When Sc2GeTe4 [I-4m2] is calculated with r²SCAN (remark: doubtful), the hole effective mass mh* harmonically averaged over directions is 0.423 m0.
We ran HSE on a 2D sheet of Mg₂MnCl₆ [C2/m, monoclinic] (2L) and found that its hole effective mass mh* harmonically averaged over directions is 1.154 m0 and its maximum spin magnetic moment on a single atom is 4.607 Bohr magnetons.
When CoPbO6At [P312] is calculated with r2SCAN+rVV10, the hole effective mass mh* harmonically averaged over directions is 1.999 m0.
When Li₃AlGa₂S₆ [Cm, monoclinic] is calculated with GGA-PBEsol (remark: doubtful), the hole effective mass mh* harmonically averaged over directions is 0.588 m0.
When Ca2MgAsSb [Cmc21] is calculated with r²SCAN, the hole effective mass mh* harmonically averaged over directions is 0.686 m0.
When Ag4B4TeSSe6 [P1] is calculated with DFT-LDA (remark: doubtful), the hole effective mass mh* harmonically averaged over directions is 0.330 m0.
When ordered In₀.₇₅Ga₀.₂₅Te₀.₂₅Se₀.₂₅S₀.₅ [Pm, monoclinic] is calculated with AM05, the hole effective mass mh* harmonically averaged over directions is 0.501 m0.
We ran MS-PBEl on RbLiCdTe₂ [I4̄m2, tetragonal] (remark: doubtful) and found that its hole effective mass mh* harmonically averaged over directions is 0.644 m0.
When a sheet of MoTe2 [P-6m2] (2 layers) is calculated with HSE (remark: doubtful), the hole effective mass mh* harmonically averaged over directions is 0.555 m0.
We ran DFT-LDA on CaMnCl6 [C2] and found that its hole effective mass mh* harmonically averaged over directions is 2.586 m0 and its maximum spin magnetic moment on a single atom is 3.083 Bohr magnetons.
We ran r2SCAN+D3(BJ) on a 2D sheet of MoSSe [R3m, rhombohedral] (4L) and found that its hole effective mass mh* harmonically averaged over directions is 0.786 m0.
We ran r²SCAN on AgNCS [P21/m] (remark: doubtful) and found that its hole effective mass mh* harmonically averaged over directions is 0.694 m0.